Heusler Ni2VSn by optB86b-vdW → V spin magnetic moment m_s 1.00 Bohr magnetons
BaV6O11 (space group P63/mmc) by revPBE+D3 → V spin magnetic moment m_s 1.30 Bohr magnetons
C15 HfV2 (space group Fd-3m) by hybrid DFT (HSE06) → V spin magnetic moment m_s 1.73 Bohr magnetons
Ru2VGe (space group Fm-3m) by B3LYP → V spin magnetic moment m_s 1.09 Bohr magnetons
Rh2VSn (space group I4/mmm) by AM05 → V spin magnetic moment m_s 0.99 Bohr magnetons
D022 VNi3 by vdW-DF3-opt2 → V spin magnetic moment m_s 0.00 Bohr magnetons, Ni spin magnetic moment m_s 0.00 Bohr magnetons
D022 vanadium trialuminide (space group I4/mmm) by DFT (r2SCAN) → V spin magnetic moment m_s 0.00 Bohr magnetons
α-VIr by r2SCAN+D3 → V spin magnetic moment m_s 0.00 Bohr magnetons
VCo3 (space group P63/mmc) by AM05 → V spin magnetic moment m_s 0.00 Bohr magnetons, Co spin magnetic moment m_s 0.00 Bohr magnetons
Magnéli phase V5O9 (space group P-1) by vdW-DF3-opt2 → V spin magnetic moment m_s 1.20 Bohr magnetons
A15 V3Sn (space group Pm-3n) by r2SCANh → V spin magnetic moment m_s 1.89 Bohr magnetons
calcite-type vanadium borate (space group R-3c) by BEEF-vdW → V spin magnetic moment m_s 1.63 Bohr magnetons